Computed values

amorphous Ni60Al15N25, melt-quenched, begun with parallel moments, atoms at rest by r2SCAN + Kubo-Greenwood on PBEsol geometries (remark: the same calculation in PBEsol missed its lab check on glasses; some light atoms bonded to each other; this functional tends to overestimate metals' moments; a learned potential made the glass) -> residual resistivity of the spin channel parallel to the starting moments 460 μΩ·cm, residual resistivity of the antiparallel spin channel taken alone 450 μΩ·cm
OsSi (Pm-3m), random distribution of Os on the Si sublattice, 12% Si-site defects, equivalent to 6.1 in every 100 lattice sites, spins initialized ferromagnetically, lattice vibrations neglected, direction-averaged by r2SCAN + Kubo-Greenwood on PBEsol geometries (remark: spin-orbit coupling, which is left out, would probably raise it; this functional tends to overestimate metals' moments; relaxed without spin) -> spin-up residual resistivity (spin parallel to the initial moments) 340 μΩ·cm, ρ0↓ (↓ = spin antiparallel to the starting moments) 340 μΩ·cm
Al3Ti (I4/mmm), random distribution of Ti on the Al sublattice, D022 structure, 12.0 per 100 lattice sites (16% of the Al sites), ferromagnetic starting moments, static lattice, direction-averaged by r2SCAN + Kubo-Greenwood on PBEsol geometries (remark: from only two cells; this functional tends to overestimate metals' moments; relaxed without spin) -> spin-up residual resistivity (spin parallel to the initial moments) 430 μΩ·cm, ρ0↓ (↓ = spin antiparallel to the starting moments) 360 μΩ·cm
CoSi2 (Fm-3m), antisite disorder, long-range order parameter 0.89, where 1 is ordered and 0 random, begun with parallel moments, atoms at rest, averaged over directions by LDA + Kubo-Greenwood on PBEsol geometries (remark: not checked against measurements) -> spin-up residual resistivity (spin parallel to the initial moments) 180 μΩ·cm, ρ0↓ (↓ = spin antiparallel to the starting moments) 190 μΩ·cm